{"formula": "ZrN on 1.8 nm HfO2 and 0.7 nm SiO2, oxygen plane with 3 vacant, contact plane with 4 vacant", "xc": "VASP (PBE)", "threshold voltage [V]": -0.219, "log10 of the gate leakage J_leak [A/cm²]": -1.70, "channel charge per unit area [10¹²/cm²]": 14.9, "effective work function (EWF) [eV]": 3.99}
{"formula": "high-k/metal gate stack of NbC, 2.4 nm HfO2 and 0.7 nm interfacial SiO2 with 1 Al at the cap plane, 3 atom(s) missing from the O plane and 4 missing from the contact plane", "xc": "Our DFT code (PBE)", "threshold voltage [V]": 0.723, "log10 of the gate leakage J_leak [A/cm²]": -9.81, "channel charge per unit area [10¹²/cm²]": 0.162, "effective work function (EWF) [eV]": 4.94, "work of separation W_sep [J/m^2]": 8.35}
{"formula": "high-k/metal gate stack of TiC, 2.8 nm HfO2 and 0.4 nm interfacial SiO2 with 3 Ta at the cap plane, 3 atom(s) missing from the O plane and 4 missing from the contact plane", "xc": "drift-diffusion with the PBEsol/HSE06 barrier", "threshold voltage [V]": 0.490, "channel charge per unit area [10¹²/cm²]": 3.24}
{"formula": "MoC electrode on 2.4-nm-thick HfO2 and 0.7-nm-thick SiO2 with 1 Al and 2 Zr atoms in the capping plane plus 3 oxygen-plane and 4 contact-plane vacancies", "xc": "Our DFT code (PBE)", "threshold voltage [V]": 0.756, "log10 of the gate leakage J_leak [A/cm²]": -10.3, "channel charge per unit area [10¹²/cm²]": 0.0601, "effective work function (EWF) [eV]": 4.97, "work of separation W_sep [J/m^2]": 7.07}